Simulation summary

Calculations on a neutral Ta vacancy in L10 TaIr (32-atom cell) with r2SCAN yield a near-Fermi-level density of states (DOS, window half-width ≈ 0.4 eV) of 0.678 states/eV per atom.
With HSE06, we obtain for a Cd dopant on a Mg site (3-fold site) in Ca3Mg7Zn4 in C2/m, No. 12 (1 in 21) a near-Fermi-level density of states (DOS, window half-width ≈ 0.4 eV) of 0.461 states/eV per atom.
Calculations on a Zn dopant on a Si site in Ir2Si in Pnma, No. 62 (1 in 8) with TASK yield a near-Fermi-level density of states (DOS, window half-width ≈ 0.4 eV) of 0.418 states/eV per atom.
With BEEF-vdW, we obtain for Nb4AlGeC2 in P-6m2 a near-Fermi-level density of states (DOS, window half-width ≈ 0.4 eV) of 0.428 states/eV per atom.
Calculations on a neutral Zr-on-Cu antisite (site 1 of 3) in YZr2Cu9 in R-3m (36-atom cell) with r2SCAN yield a near-Fermi-level density of states (DOS, window half-width ≈ 0.4 eV) of 0.781 states/eV per atom.
With HSE06, we obtain for a neutral N vacancy (site 3 of 3) in WMo5N3 in P3m1, No. 156 (36-atom cell) a near-Fermi-level density of states (DOS, window half-width ≈ 0.4 eV) of 0.458 states/eV per atom.
Calculations on MgYCu4 in F-43m, No. 216 with PBEsol yield a near-Fermi-level density of states (DOS, window half-width ≈ 0.4 eV) of 0.459 states/eV per atom.
Calculations on a neutral Nb vacancy (site 2 of 2) in TiNb in I4/mmm, No. 139 (32-atom cell) with r2SCAN yield a near-Fermi-level density of states (DOS, window half-width ≈ 0.4 eV) of 1.480 states/eV per atom.
With PBEsol, we obtain for a Zn dopant on a Ga site in Ag2GaGeTe4 in I-4, No. 82 (1 in 4) a near-Fermi-level density of states (DOS, window half-width ≈ 0.4 eV) of 0.306 states/eV per atom.
Calculations on a neutral Sn vacancy in Zr5AlSn3 in P63/mcm (36-atom cell) with PBEsol yield a near-Fermi-level density of states (DOS, window half-width ≈ 0.4 eV) of 0.750 states/eV per atom.
With PBEsol, we obtain for CoCu3Sn6 in P21/c, No. 14 a near-Fermi-level density of states (DOS, window half-width ≈ 0.4 eV) of 0.468 states/eV per atom, an arithmetic mean of the Voigt and Reuss shear moduli of 26.07 GPa, a Young's modulus E in the Hill approximation of 70.76 GPa, a Poisson's ratio (Voigt–Reuss–Hill average) of 0.357, a polycrystalline longitudinal sound velocity of 3.780 km s⁻¹ and a transverse wave speed cT in a polycrystalline solid of 1.783 km s⁻¹.
With PBEsol, we obtain for Ge substituting for In in CuIn in P63/mmc (1 in 12) (remark: doubtful) a near-Fermi-level density of states (DOS, window half-width ≈ 0.4 eV) of 0.367 states/eV per atom.
Calculations on Sn substituting for Al in Fe4AlSi3 in P4/mmm (1 in 4) with LDA yield a near-Fermi-level density of states (DOS, window half-width ≈ 0.4 eV) of 0.418 states/eV per atom.
Calculations on Cu6BiSbTe8 in Amm2, No. 38 with AM05 yield a near-Fermi-level density of states (DOS, window half-width ≈ 0.4 eV) of 0.467 states/eV per atom.
Calculations on a Sb dopant on an As site in MgPt5As in P4/mmm, No. 123 (1 in 4) with TPSS yield a near-Fermi-level density of states (DOS, window half-width ≈ 0.4 eV) of 0.445 states/eV per atom.
With r2SCAN+SOC, we obtain for MoPd12 in Im-3 a near-Fermi-level density of states (DOS, window half-width ≈ 0.4 eV) of 1.104 states/eV per atom.
Calculations on Ta2Co3Ni3Al4 in I4/mmm, No. 139 with PBEsol (remark: doubtful: the average over energy may be far from the value at the Fermi level itself, and can even change the other way) yield a near-Fermi-level density of states (DOS, window half-width ≈ 0.4 eV) of 0.682 states/eV per atom.
With SOGGA, we obtain for a Sc dopant on a Ca site in CaYPd4In2 in P-6m2, No. 187 (1 in 4) a near-Fermi-level density of states (DOS, window half-width ≈ 0.4 eV) of 0.540 states/eV per atom.
With r2SCAN+rVV10, we obtain for a Ni dopant on a Co site (13-fold site) in Ti5Co3 in P4/mmm, No. 123 (1 in 12) a near-Fermi-level density of states (DOS, window half-width ≈ 0.4 eV) of 0.779 states/eV per atom, a DOS spin polarization near EF of 15.37 %, a total magnetization of the cell of 7.535 Bohr magnetons and a highest spin magnetic moment among all atomic sites of 1.371 Bohr magnetons.
Calculations on a neutral Mo-on-W antisite in WMo3N2 in P-4m2 (24-atom cell) with HSE06 yield a near-Fermi-level density of states (DOS, window half-width ≈ 0.4 eV) of 0.472 states/eV per atom.
Calculations on YScInAl in P4mm, No. 99 with optB88-vdW yield a near-Fermi-level density of states (DOS, window half-width ≈ 0.4 eV) of 0.647 states/eV per atom.
With PBEsol, we obtain for a neutral B vacancy (next to 3 N) in B5N4P in Imm2, No. 44 (70-atom cell) (remark: doubtful: the cell isn't fully relaxed) a near-Fermi-level density of states (DOS, window half-width ≈ 0.4 eV) of 0.068 states/eV per atom.
With r2SCAN+SOC, we obtain for a neutral C vacancy (site 4 of 4) in HfTa5C6 in P4/mmm (48-atom cell) a near-Fermi-level density of states (DOS, window half-width ≈ 0.4 eV) of 0.292 states/eV per atom.
Calculations on an Au dopant on a Si site in ThSi2-type yttrium disilicide (1 in 20) with r2SCAN+SOC yield a near-Fermi-level density of states (DOS, window half-width ≈ 0.4 eV) of 0.390 states/eV per atom.